SrPt2GaAl in I-4m2, No. 119, Au dopant on a Pt site, 1 in 10 by DFT (r2SCAN) => unit-cell parameter a 4.252 Å, c lattice constant 11.12 Å, avg. dopant–NN distance (5 neighbors) 2.668 Å, per-atom volume change ΔV/V_0 0.899 %
ScHfRuCo in P4mm, No. 99, Zr dopant on a Hf site, 1 in 8 by DFT (r2SCAN) => unit-cell parameter a 3.195 Å, c lattice constant 6.358 Å, avg. dopant–NN distance (14 neighbors) 2.940 Å, per-atom volume change ΔV/V_0 0.252 %
Ru2AlSi in P4/mmm, No. 123 by DFT (r2SCAN) => unit-cell parameter a 2.934 Å, c lattice constant 5.909 Å
TaNbMo4P6 in P-6m2, No. 187 by DFT (r2SCAN) => unit-cell parameter a 3.260 Å, c lattice constant 19.41 Å